Hf4S in P2/c, (001) surface, 8.6 Å film / PBEsol / surface energy σ 2.1 J m⁻²
tetragonal ordered IrIn0.2Ga0.8(110) surface in No. 123, film 8.5 angstroms in thickness / PBEsol / surface energy σ 1.6 J m⁻²
monoclinic Sc2Au2Zn3(100) surface in No. 12, film 4.4 angstroms in thickness / PET-OMAD-S (machine-learned potential) / surface energy σ 1.4 J m⁻²
trigonal IrCo4Ni3(11-20) surface in No. 156, film 6.3 angstroms in thickness / BLYP (remark: doubtful: it includes the strain energy of another functional's geometry) / surface energy σ 1.9 J m⁻²
Sr2AgAl in P21/m, (010) surface, 9.3 Å film / TM (remark: doubtful: it includes the strain energy of another functional's geometry) / surface energy σ 0.7 J m⁻²
hexagonal Ni3GeSi(11-20) surface in No. 187, film 5.7 angstroms in thickness / HSE06 (remark: doubtful: it includes the strain energy of another functional's geometry) / surface energy σ 1.7 J m⁻²
cubic Ti2FeIr(110) surface in No. 225, film 8.5 angstroms in thickness / r2SCAN (remark: doubtful) / surface energy σ 2.3 J m⁻²
Pd5Cu4 in I4/mmm, (101) surface, 6.7 Å film / SOGGA (remark: doubtful: it includes the strain energy of another functional's geometry) / surface energy σ 2.0 J m⁻²
rhombohedral Sc4HfAl2(0001) surface in No. 166, film 7.3 angstroms in thickness / LDA (VWN) (remark: doubtful: it includes the strain energy of another functional's geometry) / surface energy σ 1.4 J m⁻²
orthorhombic Rb3TaSe2Po2(110) surface in No. 42, film 8.5 angstroms in thickness / PBEsol / surface energy σ 0.2 J m⁻²
CoNiCu4 in Cm, (010) surface, 3.7 Å film / MACE-MPA-0 (machine-learned potential) / surface energy σ 1.7 J m⁻²
rhombohedral KRuO3(10-11) surface in No. 166, film 13.4 angstroms in thickness / HSE06 (remark: doubtful: it includes the strain energy of another functional's geometry) / surface energy σ 0.2 J m⁻²
monoclinic V9Ir(100) surface in No. 12, film 6.0 angstroms in thickness / MACE-MPA-0 (machine-learned potential) / surface energy σ 3.0 J m⁻²
tetragonal Cs5AgBr4(110) surface in No. 139, film 10.8 angstroms in thickness / PBEsol+D3 (remark: doubtful: it includes the strain energy of another functional's geometry) / surface energy σ 0.2 J m⁻²
tetragonal Na2PdH4(101) surface in No. 139, film 12.3 angstroms in thickness / LDA (remark: doubtful: it includes the strain energy of another functional's geometry) / surface energy σ 0.2 J m⁻²
hexagonal Ca3Ag3AsSb2(10-10) surface in No. 189, film 12.7 angstroms in thickness / HSEsol (remark: doubtful: it includes the strain energy of another functional's geometry) / surface energy σ 0.9 J m⁻²
hexagonal Ti2Al(10-10) surface in No. 189, film 13.0 angstroms in thickness / PBEsol / surface energy σ 1.9 J m⁻²
LiC6 in P6/mmm, (10-10) surface, 3.7 Å film / LDA (remark: doubtful: it includes the strain energy of another functional's geometry) / surface energy σ 4.0 J m⁻²
orthorhombic Ag3In(100) surface in No. 59, film 4.7 angstroms in thickness / PBEsol / surface energy σ 0.8 J m⁻²
HfB in Cmcm, (001) surface, 8.0 Å film / MACE-MPA-0 (machine-learned potential) / surface energy σ 2.5 J m⁻²
Hf3Mo2Pd in Cmmm, (010) surface, 13.7 Å film / HISS (remark: doubtful: it includes the strain energy of another functional's geometry) / surface energy σ 2.8 J m⁻²
trigonal GaB3N3P(11-20) surface in No. 156, film 4.3 angstroms in thickness / r²SCAN+rVV10 / surface energy σ 1.0 J m⁻²
Sr2Pd2Ga in Immm, (100) surface, 4.3 Å film / PBEsol / surface energy σ 0.8 J m⁻²
monoclinic Ba3WO6(010) surface in No. 12, film 6.1 angstroms in thickness / HSE06 / surface energy σ 0.6 J m⁻²